Calculated properties

crystal	system	functional	remark	defect charge q for the Fermi level at that of the electrode [e]	Bader charge transfer from defect to electrode, in electrons gained by the electrode	shortest Hf···Hf distance across the vacancy site [Å]
oxygen vacancy in TiN(111)/amorphous HfO2/TiN(111) capacitor stack with 5.2 nm⁻² of additional oxygen	distance to the outermost electrode plane 7.3 Å, interface 1, in am-HfO2, coordination 3 Hf, sheet density 8.6×10¹³ cm⁻²	DFT-HSE06	one site in one model; another charge is nearly as low; includes a false magnetism of the electrode	-1	-0.47	3.13